Computed values

transition-state theory on rev-vdW-DF2//r2SCAN+rVV10 gives the reaction N2H4 → NH2* + NH2* (dissociative adsorption) on clean Ni(111) (0.83 nm² cell) (remark: r2SCAN+rVV10 missed its lab check on barriers) a log10 of the rate constant of crossing the barrier in s⁻¹ (from the adsorbed state, 100 °C) of 7.6, a log10 of the rate constant of crossing the barrier in s⁻¹ (from the adsorbed state, 200 °C) of 8.8, a log10 of the rate constant of crossing the barrier in s⁻¹ (from the adsorbed state, 300 °C) of 9.6 and a log10 of the rate constant of crossing the barrier in s⁻¹ (from the adsorbed state, 400 °C) of 10.1.
hybrid DFT (HSE06) gives Au on Bi's site in rhombohedral Bi2Se3 (R-3m) (with the pure elements as reservoirs) (remark: not checked against measurements) a formation energy with Fermi level in mid gap of 1.57 eV, a most stable charge with Fermi level in mid gap of -2 e, a formation energy with Fermi level at valence band top (charge +2) of 1.21 eV and a formation energy with Fermi level at valence band top (charge -2) of 2.41 eV.
r2SCAN+rVV10 predicts that gallium and yttrium co-doped AlN, hexagonal BN-like polymorph with planarity enforced, 8.33% and 8.33% of cation sites respectively (stress-free, one quasi-random Al40Ga4Y4N48 cell) has a mean Bader charge of Al of 2.52 e, a mean Bader charge of Ga of 1.71 e, a mean Bader charge of Y of 1.95 e and a mean Bader charge of N of -2.40 e.
DFT (r2SCAN) gives a Zn atom (bonded to 4 O at 1.91 to 2.08 Å) in a-In-Zn-O (cation ratio In:Zn = 1:5) (defect-free, quenched sample 3) (remark: such values missed their lab check; a learned potential made the glass; the sign means little, as η is near 1) a quadrupole coupling C_Q of ⁶⁷Zn of 14.7 MHz and a field-gradient asymmetry η of 0.90.